Calculated properties

crystal & functional & result \\
\hline
InGaAs$_2$(001) covered by Cr$_3$Si & r2SCAN meta-GGA & interfacial energy σ 1.95 J m-2 \\
AlSb(001) covered by Ti & r2SCAN meta-GGA & interfacial energy σ 0.115 J m-2 \\
CdS(10$\bar{1}$0) covered by ZrSi$_2$ & r2SCAN meta-GGA & interfacial energy σ 0.358 J m-2 \\
Au/Rh interface & r2SCAN meta-GGA & interfacial energy γ 0.715 J m-2; work of separation W$_{sep}$ 2.43 J m-2 \\
CdS(0001) covered by ZrSi & r2SCAN meta-GGA & interfacial energy σ -0.473 J m-2 \\
ZnTe(110) covered by Ru$_2$Si & r2SCAN meta-GGA & interfacial energy σ 1.42 J m-2 \\
Mg on Ge(111) & r2SCAN meta-GGA & interfacial energy σ 0.147 J m-2 \\
CdTe(110) covered by Li & r2SCAN meta-GGA & interfacial energy σ -3.62 J m-2 \\
Cr3Si on ZnS(001) & r2SCAN meta-GGA & interfacial energy σ 1.86 J m-2 \\
ZnTe(110) covered by PdIn & r2SCAN meta-GGA & interfacial energy σ 0.879 J m-2 \\
GaSb(001) covered by Pb & r2SCAN meta-GGA & interfacial energy σ 0.421 J m-2 \\
AlGaSb$_2$(001) covered by Re & r2SCAN meta-GGA & interfacial energy σ 1.35 J m-2 \\
ScGe on Ge(110) & r2SCAN meta-GGA & interfacial energy σ 0.750 J m-2 \\
ZnS(110) covered by Ti$_2$AlC & r2SCAN meta-GGA & interfacial energy σ -0.575 J m-2 \\
Hf on Ge(110) & r2SCAN meta-GGA & interfacial energy σ -0.953 J m-2 \\
Si(001) covered by ZrSi$_2$ & r2SCAN meta-GGA & interfacial energy σ 0.968 J m-2 \\
Pd2Ge on Si(001) & r2SCAN meta-GGA & interfacial energy σ 0.564 J m-2 \\
Ho on AlSb(110) & r2SCAN meta-GGA & interfacial energy σ -1.91 J m-2 \\
ZnSe(110) covered by MoSi$_2$ & r2SCAN meta-GGA & interfacial energy σ 2.03 J m-2 \\
InP(110) covered by TiGe$_2$ & r2SCAN meta-GGA & interfacial energy σ 0.733 J m-2 \\
ZnSe(110) covered by CoSi & r2SCAN meta-GGA & interfacial energy σ 1.96 J m-2 \\
CdSe(0001) covered by Os & r2SCAN meta-GGA & interfacial energy σ 1.70 J m-2 \\
InAlP$_2$(110) covered by Bi & r2SCAN meta-GGA & interfacial energy σ 0.621 J m-2 \\
BP(110) covered by C$_{49}$-TiSi$_2$ & r2SCAN meta-GGA & interfacial energy σ 1.73 J m-2 \\
InAs(001) covered by Tb & r2SCAN meta-GGA & interfacial energy σ -2.96 J m-2 \\
AlGaAs$_2$(001) covered by PdGe & r2SCAN meta-GGA & interfacial energy σ 0.903 J m-2 \\
SiGe(110) covered by CaGe & r2SCAN meta-GGA & interfacial energy σ 0.492 J m-2 \\
Au on InAlP2(001) & r2SCAN meta-GGA & interfacial energy σ 0.392 J m-2 \\
TiSi2 on GaSb(001) & r2SCAN meta-GGA & interfacial energy σ 1.24 J m-2 \\
ZnSe(001) covered by Ag & r2SCAN meta-GGA & interfacial energy σ 0.756 J m-2 \\
BP(110) covered by Ag & r2SCAN meta-GGA & interfacial energy σ 1.88 J m-2 \\
Au on Ge(111) & r2SCAN meta-GGA & interfacial energy σ 0.503 J m-2 \\